Simulation summary

Rb2KTlCl4 (R-3m); r2SCAN+rVV10 (remark: without LO-TO splitting); maximum zone-center phonon frequency (no LO-TO splitting) 149 cm⁻¹
trigonal GeB₂O₅ (P3₂21); r²SCAN (remark: without LO-TO splitting); maximum zone-center phonon frequency (no LO-TO splitting) 1421 cm⁻¹
cubic MoH₂ (Fm3̄m); r²SCAN; Allen-Dynes logarithmic average frequency ωln calculated with the r2SCAN functional 17.9 meV; λL (clean limit, r2SCAN) 38 nm; ξ_clean (r²SCAN) 34 nm; superconducting gap variation over the Fermi surface (r2SCAN) 41 %; λ⟨ω²⟩ (r2SCAN) 1483 meV²
hexagonal InPt₂Y (P6₃/mmc); GGA-PBEsol; phonon contribution to the resistivity at room temperature along the best-conducting axis 19.73 uOhm cm; ρ_max/ρ_min over crystal directions 1.39; electron-phonon resistivity at 77 K in the Ziman approximation 4.32 uOhm cm; relative temperature coefficient of the electron-phonon resistivity, d(ln ρ)/dT, at room temperature 0.35 % per K; Drude transport lifetime τtr at room temperature 10.0 fs; plasma frequency (PBEsol) 4.73 eV
orthorhombic Cs₂SiAs₂ (Ibam); r2SCAN+rVV10; static k value 9.2
tetragonal CuKTe₂ (P4/nmm); r2SCAN+rVV10; density ρ 5.18 g/cm^3; atomisation energy per atom 3.08 eV atom⁻¹; density of states at the Fermi energy 0.43 per eV per atom
tetragonal BeAg₂GeTe₄ (I4̄), gap: HSE06, wavelength: 589, thickness: 500; r2SCAN+rVV10 with independent particles and HSE06's gap; high-frequency dielectric constant ε∞ in the independent-particle approximation 10.35
rhombohedral SnMgO₃ (R3m); r²SCAN; heat of formation -2.10 eV atom⁻¹
monoclinic Tl₄Ba (C2/m); r2SCAN, for the best-conducting or the mean polarisation; energy of the lowest-lying plasmon mode for the most conducting or the mean polarization 9.47 eV
monoclinic LaSeI (P2₁/c), temperature: 300; Boltzmann equation in PET-MAD, on a structure that the potential relaxed and DFT didn't; average κL at room temperature (MLIP, BTE) 1.07 W/m·K; lattice thermal conductivity along the most conductive direction at room temperature from the Boltzmann transport equation with a machine-learned potential 1.32 W/m·K; κL along the lowest-κ direction at room temperature (MLIP, BTE) 0.81 W/m·K; lattice thermal conductivity anisotropy ratio κ_max/κ_min at room temperature (BTE, machine-learned potential) 1.63; mean lattice contribution to the thermal conductivity at room temperature with all elements monoisotopic (Boltzmann equation, machine-learnt potential) 1.08 W/m·K; MLIP-BTE average phonon linewidth normalized by frequency at room temperature 2.4 %
LiNbO3-type ScFeO₃; r2SCAN+U; net magnetic moment μ 0.00 Bohr magnetons per atom
trigonal TiTlS₂ (P3̄m1); r²SCAN; calculated band gap 0.00 eV